Simulation summary

According to r2SCAN, Hf$_{0.5}$Zr$_{0.5}$O$_{2}$:Mg (Pca2₁, 6.25% cation-site substitution, 3.12% of O sites vacant for charge balance) ((111) film at 0% biaxial strain, one quasi-random Hf15Zr15Mg2O62 cell, single domain, axis 1 the long one and 3 along the polarization as counted from fluorite) (remark: not checked against measurements) has an effective piezoelectric coefficient d$_{33}$,f of a clamped film along the film normal of -0.93 pm/V.
According to LDA, HfO$_{2}$:Sc (Pca2₁, 12.5% cation-site substitution, 3.12% of O sites vacant for charge balance) ((111) film at -2% biaxial strain, one quasi-random Hf28Sc4O62 cell, single domain, axis 1 the long one and 3 along the polarization as counted from fluorite) (remark: not checked against measurements) has an effective piezoelectric coefficient d$_{33}$,f of a clamped film along the film normal of -3.37 pm/V.
According to r2SCAN, Hf$_{0.5}$Zr$_{0.5}$O$_{2}$:La (Pca2₁, 6.25% cation-site substitution, 1.56% of O sites vacant for charge balance) ((001) film at 0% biaxial strain, one quasi-random Hf15Zr15La2O63 cell, single domain, axis 1 the long one and 3 along the polarization as counted from fluorite) (remark: not checked against measurements) has an effective piezoelectric coefficient d$_{33}$,f of a clamped film along the film normal of -3.91 pm/V.
At the PBEsol level, HfO$_{2}$:Er (Pca2₁, 6.25% cation-site substitution, 1.56% of O sites vacant for charge balance) ((111) film at +2% biaxial strain, one quasi-random Hf30Er2O63 cell, single domain, axis 1 the long one and 3 along the polarization as counted from fluorite) (remark: not checked against measurements) shows an effective piezoelectric coefficient d$_{33}$,f of a clamped film along the film normal of 0.29 pm/V.
At the r2SCAN level, polar orthorhombic (Pca21) ZrO2 with Ge on 6.25% of the cation sites ((111) film at 0% biaxial strain, one quasi-random Zr30Ge2O64 cell, single domain, axis 1 the long one and 3 along the polarization as counted from fluorite) (remark: not checked against measurements) shows an effective piezoelectric coefficient d$_{33}$,f of a clamped film along the film normal of -4.23 pm/V.
According to LDA, wz-AlN:Ca,Si with 16.7% Ca and 16.7% Si as percentages of all cation sites ((0001) film at -3% biaxial strain, one quasi-random Al32Ca8Si8N48 cell, single domain) (remark: the same calculation in r2SCAN+rVV10 missed its lab check; functionals disagree widely) has an effective piezoelectric coefficient d$_{33}$,f of a clamped film along the film normal of 2.23 pm/V.
At the r2SCAN level, silicon-doped wurtzite Al$_{0.75}$Sc$_{0.25}$N (6.25% of the cation sites) with 2.08% compensating cation vacancies ((0001) film at +2% biaxial strain, one quasi-random Al32Sc12Si3N48 cell, single domain) (remark: the same calculation in r2SCAN+rVV10 missed its lab check) shows an effective piezoelectric coefficient d$_{33}$,f of a clamped film along the film normal of 13.80 pm/V.
According to PBEsol, wz-GaN:Ca,Hf with 8.33% Ca and 8.33% Hf as percentages of all cation sites ((0001) film at +2% biaxial strain, one quasi-random Ga40Ca4Hf4N48 cell, single domain) (remark: the same calculation in r2SCAN+rVV10 missed its lab check) has an effective piezoelectric coefficient d$_{33}$,f of a clamped film along the film normal of 6.00 pm/V.
According to r2SCAN+rVV10, wurtzite AlN with 16.7% Gd on the cation sublattice ((0001) film at -1% biaxial strain, one quasi-random Al40Gd8N48 cell, single domain) (remark: this method missed its lab check) has an effective piezoelectric coefficient d$_{33}$,f of a clamped film along the film normal of 4.34 pm/V.
According to r2SCAN+rVV10, wz-AlN:Mg,Zr with 8.33% Mg and 8.33% Zr as percentages of all cation sites ((0001) film at +2% biaxial strain, one quasi-random Al40Mg4Zr4N48 cell, single domain) (remark: this method missed its lab check) has an effective piezoelectric coefficient d$_{33}$,f of a clamped film along the film normal of 9.89 pm/V.
At the r2SCAN+rVV10 level, GaN (wurtzite, P6_3mc) ((0001) film at +1% biaxial strain, single domain) (remark: not checked against measurements) shows an effective piezoelectric coefficient d$_{33}$,f of a clamped film along the film normal of 2.36 pm/V.
At the LDA level, wurtzite AlN doped with 50% Sc on the cation sites, with the dopants aligned in continuous columns along the c axis (stress-free, Al24Sc24N48 cell, single domain) (remark: functionals disagree widely) shows an effective d33,f of a film clamped by its substrate, along c of 43.51 pm/V.
At the r2SCAN+rVV10 level, wurtzite Al$_{0.67}$Sc$_{0.33}$N with 8.33% Y on the cation sublattice ((0001) film at -3% biaxial strain, one quasi-random Al28Sc16Y4N48 cell, single domain) (remark: this method missed its lab check) shows an effective piezoelectric coefficient d$_{33}$,f of a clamped film along the film normal of 6.77 pm/V.
According to LDA, wurtzite AlN with Sc on 16.7% of the cation sites ((0001) film at 0% biaxial strain, one quasi-random Al40Sc8N48 cell, single domain) (remark: not checked against measurements) has an effective piezoelectric coefficient d$_{33}$,f of a clamped film along the film normal of 8.12 pm/V.
At the r2SCAN+rVV10 level, wurtzite AlN with Ca on 16.7% of the cation sites and Zr on 16.7% of the cation sites ((0001) film at -3% biaxial strain, one quasi-random Al32Ca8Zr8N48 cell, single domain) (remark: this method missed its lab check) shows an effective piezoelectric coefficient d$_{33}$,f of a clamped film along the film normal of 3.86 pm/V.
According to r2SCAN, wz-GaN:Mg,Ti with 16.7% Mg and 16.7% Ti as percentages of all cation sites ((0001) film at -2% biaxial strain, one quasi-random Ga32Mg8Ti8N48 cell, single domain) (remark: the same calculation in r2SCAN+rVV10 missed its lab check) has an effective piezoelectric coefficient d$_{33}$,f of a clamped film along the film normal of 1.99 pm/V.